Task: estimate the PET-OMat-S (machine-learned potential) result for InN₄Sc₂Y (space group Cmmm).
Answer: shear modulus (Hill average) 107.9 GPa, Young's modulus (Hill average) 266.4 GPa, Poisson's ratio (Hill average) 0.235, longitudinal speed of sound in a polycrystal 7.393 km/s, transverse speed of sound in a polycrystal 4.351 km/s and elastic Debye temperature 614.7 K

Q: What does PET-MAD-S 1.6 (machine-learned potential) give for ordered Mo₀.₅W₀.₅S₃ (space group C2/m)?
A: The shear modulus (Hill average) is 56.65 GPa, the Young's modulus (Hill average) is 140.6 GPa, the highest zone-centre vibration of the computed cell is 477.8 cm⁻¹, the Poisson's ratio (Hill average) is 0.241, the longitudinal speed of sound in a polycrystal is 5.675 km/s and the transverse speed of sound in a polycrystal is 3.314 km/s.

Task: estimate the PET-OMat-S (machine-learned potential) result for Cd2TlPN4 (space group Pmn21).
Answer: shear modulus (Hill average) 51.70 GPa, Young's modulus (Hill average) 135.0 GPa, Poisson's ratio (Hill average) 0.306, longitudinal speed of sound in a polycrystal 4.979 km/s, transverse speed of sound in a polycrystal 2.633 km/s and elastic Debye temperature 360.4 K

Q: What does rVV10 give for Br₅CaClCr (space group P1)?
A: The shear modulus (Hill average) is 6.72 GPa, the Young's modulus (Hill average) is 17.89 GPa, the largest spin moment on one atom is 2.442 μB and the Poisson's ratio (Hill average) is 0.332.